Computed values

| Formula | Space group | Functional | Formation energy [eV/atom] |
|---|---|---|---|
| Zr₃TiTe₈ | No. 166 | rVV10 | -0.8 |